Calculations on an O atom (bonded to 2 In and 1 Ga; 3.54 Å from the defect) at an O vacancy (charge +2; the missing O was bonded to 4 In; nearest metals In at 2.0 Å, In at 2.2 Å, In at 2.3 Å, In at 3.0 Å and Ga at 3.2 Å) in amorphous In-Ga oxide (In:Ga = 3:1) with r²SCAN (remark: not checked against measurements; a learned potential made the glass; without the cell's charged background, about 0.2 eV higher per unit of positive charge; with the core hole its sign may differ) yield an initial-state O 1s binding-energy shift (relative to its element's mean in the defect-free film) of 0.12 eV and an initial-state O 1s binding-energy shift (relative to the same atom without the defect) of 0.42 eV.